Calculated properties

r²SCAN+rVV10 gives GeTe3 (space group Pmm2, No. 25) a volume of 30 Å^3/atom. DFT (r2SCAN) predicts that the (101) surface of Hf3Au4Sn4 (space group I-42m, No. 121) has a surface energy per unit area of 1.3 J/m². DFT (r2SCAN) gives the (010) surface of GaGeVO5 (space group Pnma) a surface energy per unit area of 0.8 J/m². DFT (r2SCAN) predicts that the (0001) surface of LiBaP (space group P63/mmc, No. 194) has a surface energy per unit area of 0.7 J/m². DFT (r2SCAN) predicts that the (111) surface of ScCu4Al (space group F-43m, No. 216) has a r2SCAN-calculated energy of nondissociative adsorption of CH4 of -0.26 eV. DFT (r2SCAN) gives the (01-18) surface of ZrTa2C2 (space group R-3m) a surface energy per unit area of 2.6 J/m². Measurements on CdSe (F-43m) find a band gap of 1.67 eV (zincblende). HSEsol predicts that zinc-blende CdSe (space group F-43m) has a calculated band gap of 1.4 eV. r²SCAN+U gives CaAgMo2O8 (space group P21, No. 4) a bulk modulus B_0 of 67 GPa.